DFT results

Q: What does PBE0-D3(BJ) give for the gas-phase reaction RuCpI(CO)2 → RuI(CO)2 + Cp?
A: The shortest Ru-C distance to the leaving ligand in the reactant is 2.211 angstrom, the maximum Ru–C bond distance to the dissociating ligand in the undissociated reactant is 2.261 angstrom, the total bond order to the leaving ligand (Wiberg-Mayer analysis) is 1.31, the Q_Bader(L), L = leaving ligand, reactant geometry is -0.09 e and the electronic dissociation energy to frozen fragments is 489 kJ/mol.

Q: What does PBE0-D3(BJ) give for the gas-phase reaction Ru(MeCp)2 → Ru(MeCp) + MeCp?
A: The shortest Ru-C distance to the leaving ligand in the reactant is 2.168 angstrom, the maximum Ru–C bond distance to the dissociating ligand in the undissociated reactant is 2.176 angstrom, the total bond order to the leaving ligand (Wiberg-Mayer analysis) is 1.71, the Q_Bader(L), L = leaving ligand, reactant geometry is -0.30 e and the electronic dissociation energy to frozen fragments is 616 kJ/mol.